[r2SCAN+rVV10] otherwise clean AlN(10-10) surface, reaction NH2* + H* → NH* + H2(g) (elimination from an adsorbed fragment; the group's H leaves with the other site's H) at two bonded surface atoms (Al-NH2 and N-H), surface supercell of 1.23 nm² (remark: not checked against measurements; other bonds change too; the path's product lies well above the lowest; the surface rearranged as it relaxed): desorption energy E_des (gaseous product) = 0.13 eV
[HSE06-D3(BJ)//r2SCAN+rVV10 with a ωB97M-V cluster correction] otherwise H-covered Ge(001)-2×1, reaction GaCl3(g) → GaCl2* + Cl* (dissociative adsorption; GaCl2 goes to the Sn atom and Cl to the Ge atom) at the two atoms of one dimer (bare Ge and bare Sn), 2.56 nm² cell (remark: not checked against measurements): reactant adsorption energy (negative if bound) = -2.11 eV
[optB86b-vdW] 6L WSe₂ (AbA/CaC/AbA/BcB/AbA/BcB), stacking sequence read from the bottom up, capital letters denote anions (remark: not checked against measurements; sensitive to the choice of valence shells): van der Waals gap between the facing atomic planes of layers 1 and 2 from the bottom = 3.198 Å, van der Waals gap between the facing atomic planes of layers 2 and 3 from the bottom = 3.198 Å, van der Waals gap between the facing atomic planes of layers 3 and 4 from the bottom = 3.197 Å, van der Waals gap between the facing atomic planes of layers 4 and 5 from the bottom = 3.197 Å, van der Waals gap between the facing atomic planes of layers 5 and 6 from the bottom = 3.198 Å
[r2SCAN+rVV10] amorphous Sc2O3, one Ar atom, at one cell's bottleneck, centred 2.05 Å from the nearest atom of the undisturbed glass, closest contact Ar to O 2.46 Å (remark: a learned potential made the glass; bonds of the glass change; the gas only turns or shifts at the saddle; a lower path may be missing): length of the diffusive jump over the energy barrier = 0.2 Å, greatest start-to-end displacement of an atom of the glass matrix in the activated hop = 2.5 Å, single-jump E_a from the less stable side (coarser settings) = 0.60 eV, E_m of that single hop from its lower-energy site (coarser settings) = 1.38 eV
[HSE06 on r2SCAN geometries] amorphous 1:3:6 indium-gallium-zinc oxide, Zn atom (bonded to 5 O at 1.98 to 2.35 Å), defect-free, melt-quenched sample 5 (remark: such values missed their lab check; a learned potential made the glass): QCC C_Q for Zn-67 = 32.4 MHz
[collision-limit rate theory on CCSD(T)//ωB97X-D3(BJ)] homogeneous gas-phase protolytic reaction between Ga(CH₃O)F₂ and CH₃OH producing Ga(CH₃O)₂F and HF (remark: the same calculation in ωB97M-V missed its lab check on rates; no saddle was found, and the real rate may be far lower): log10 of an upper limit on the rate constant (cm³ molecule⁻¹ s⁻¹) at 100 °C in the high-pressure limit = -13.2, log10 of an upper limit on the rate constant (cm³ molecule⁻¹ s⁻¹) at 200 °C in the high-pressure limit = -12.6, log10 of an upper limit on the rate constant (cm³ molecule⁻¹ s⁻¹) at 300 °C in the high-pressure limit = -12.3, log10 of an upper limit on the rate constant (cm³ molecule⁻¹ s⁻¹) at 400 °C in the high-pressure limit = -12.0
[DD-PBE0 on r2SCAN geometries] interstitial W solute atom in organically modified silicate glass (SiCOH) with two methyl groups to every three Si, ensemble mean over amorphous models, lowest-energy site in each (remark: not checked against measurements; the glass is a bond-switching model; this method may prefer other sites): ε(2+/+) − E_v = 3.77 eV, ε(+/0) − E_v = 5.37 eV
[LAK with a full core hole on r2SCAN geometries] non-crystalline In-Ga oxide of metal composition In:Ga = 1:2, O atom (of a hydroxyl; neighbours Ga at 1.95 Å (which has 5 O), Ga at 2.06 Å (5 O), In at 2.39 Å (6 O); H at 0.973 Å; 0.97 Å from the defect) at interstitial H (charge +1; as a hydroxyl; nearest metals Ga at 2.3 Å, Ga at 2.4 Å, In at 2.8 Å, Ga at 3.0 Å and Ga at 3.0 Å), spectrum broadened by 1 eV, photon energies calibrated using the experimental ZnO peak (remark: such values missed their lab check; a learned potential made the glass): E_onset (O K-edge, σ = 0.25 Mb) = 534.12 eV, spectral centroid E_c of the oxygen K-edge absorption in the range 528 to 548 eV = 539.53 eV, energy of the 1st of 2 peaks in the oxygen K-edge X-ray absorption spectrum = 536.3 eV, energy of the 2nd of 2 maxima in the oxygen K-edge X-ray absorption spectrum = 540.9 eV